[r²SCAN+rVV10] YMg2Sb2 (P-3m1): field gradient Vzz (Sb) = -0.87 ×10²¹ V/m², field gradient's asymmetry (Sb) = 0.00, quadrupole coupling size (Sb) = 11.4 MHz, highest NQR line (Sb) = 3.42 MHz
[HSE] Dy2VO5 (P21/c, No. 14) (remark: 4f levels left out): computed band gap = 3.0 eV